| crystal | system | functional | remark | tilt angle of the tails relative to the surface normal [degrees] |
|---|---|---|---|---|
| bare Co(0001) surface | ordered monolayer of the carboxylic acid C12H24O3 (R-COOH → RCOO* + ½ H2, R = 11-hydroxyundecyl), 3.81 molecules per nm², 1 per cell | rev-vdW-DF2 | this kind of calculation missed its lab check; such tilts were far too large | 47 |
| bare W(110) surface | ordered monolayer of the thiol C6HF5S (R-SH → RS* + ½ H2, R = pentafluorophenyl), 2.83 molecules per nm², 1 per cell | rev-vdW-DF2 | this kind of calculation missed its lab check; such tilts were far too large; a packing with broken molecules is lower, so the layer may not last | 42 |
| bare Ag(111) | ordered monolayer of the phosphonic acid C11H23O3P (R-PO(OH)2 → RPO3H* + ½ H2, R = undec-10-enyl), 3.47 molecules per nm², 1 per cell | rev-vdW-DF2 | this kind of calculation missed its lab check; such tilts were far too large | 53 |
| bare (101)-oriented anatase TiO₂ substrate | ordered monolayer of the phosphonic acid C6H6F9O3P (R-PO(OH)2 → RPO3H* + H*, R = 1H,1H,2H,2H-perfluorohexyl, H* on a surface anion), 2.58 molecules per nm², 1 per cell | rev-vdW-DF2 | this kind of calculation missed its lab check; such tilts were far too large | 57 |
| bare Ni(111) | ordered monolayer of the phosphonic acid C8H19O3P (R-PO(OH)2 → RPO3H* + ½ H2, R = octyl), 3.85 molecules per nm², 1 per cell | rev-vdW-DF2 | this kind of calculation missed its lab check; such tilts were far too large | 48 |
| bare Mo(110) | ordered monolayer of the sulfonic acid C10H5F17O3S (R-SO3H → RSO3* + ½ H2, R = 1H,1H,2H,2H-perfluorodecyl), 3.58 molecules per nm², 1 per cell | rev-vdW-DF2 | this kind of calculation missed its lab check; such tilts were far too large | 26 |
| bare Ir(111) surface | ordered monolayer of the carboxylic acid C5H10O2 (R-COOH → RCOO* + ½ H2, R = butyl), 5.24 molecules per nm², 1 per cell | rev-vdW-DF2 | this kind of calculation missed its lab check; such tilts were far too large | 31 |
| adsorbate-free rutile-type GeO₂(110) | ordered monolayer of the thiol C10H5F17S (R-SH → RS* + H*, R = 1H,1H,2H,2H-perfluorodecyl, H* on a surface anion), 2.8 molecules per nm², 1 per cell | rev-vdW-DF2 | this kind of calculation missed its lab check; sensitive to the slab's thickness; such tilts were far too large | 44 |